Calculated properties

Task: estimate the r²SCAN+rVV10//rev-vdW-DF2 result for Br–H bond cleavage (HBr* → Br* + H*) on Si-terminated C49-TiSi2(021) in the a < c < b axis setting (remark: not checked against measurements).
Answer: ΔE of reaction with adsorbates at infinite separation -1.96 eV

Task: estimate the RPBE//rev-vdW-DF2 result for SiH3Cl(ads) → SiH3(ads) + Cl(ads) on the Cu(111) surface (remark: not checked against measurements).
Answer: ΔE of reaction with adsorbates at infinite separation -0.40 eV